Simulation summary

[r2SCAN meta-GGA] tetragonal CaIr2Ge2 in P4/nmm, No. 129: density of states at the Fermi energy including spin-orbit interaction = 0.40 per eV per atom
[r2SCAN meta-GGA] orthorhombic HoSnGe in Cmcm, No. 63: density of states at the Fermi energy including spin-orbit interaction = 0.40 per eV per atom
[r2SCAN meta-GGA] tetragonal MnPt5Se in P4/mmm, No. 123: density of states at the Fermi energy including spin-orbit interaction = 0.37 per eV per atom
[r2SCAN meta-GGA] triclinic Ta4Nb5W2 in P-1, No. 2: density of states at the Fermi energy including spin-orbit interaction = 1.11 per eV per atom, SOC-corrected cohesive energy = 7.02 eV per atom
[r2SCAN meta-GGA] tetragonal Ba2AgAu4Si3 in P-4m2, No. 115: density of states at the Fermi energy including spin-orbit interaction = 0.38 per eV per atom
[r2SCAN meta-GGA] tetragonal Ca2NiPt3Si4 in P-4m2, No. 115: density of states at the Fermi energy including spin-orbit interaction = 0.44 per eV per atom, SOC-corrected cohesive energy = 5.20 eV per atom
[r2SCAN meta-GGA] rhombohedral Hf2VMn3 in R-3m, No. 166: density of states at the Fermi energy including spin-orbit interaction = 0.60 per eV per atom, SOC-corrected cohesive energy = 4.59 eV per atom
[r2SCAN meta-GGA] Gd3Tl5 in Cmcm: density of states at the Fermi energy including spin-orbit interaction = 0.54 per eV per atom
[r2SCAN meta-GGA] CsCl-type MnHg in Pm-3m, No. 221: density of states at the Fermi energy including spin-orbit interaction = 0.40 per eV per atom
[r2SCAN meta-GGA] VPt9Al2 in P4/mmm: density of states at the Fermi energy including spin-orbit interaction = 0.59 per eV per atom, SOC-corrected cohesive energy = 5.50 eV per atom
[r2SCAN meta-GGA] orthorhombic Pt4B in Ccce, No. 68: density of states at the Fermi energy including spin-orbit interaction = 0.43 per eV per atom, SOC-corrected cohesive energy = 5.43 eV per atom
[r²SCAN+rVV10] monoclinic Pt2PoSe3 in C2/m, No. 12: density of states at the Fermi energy including spin-orbit interaction = 0.22 per eV per atom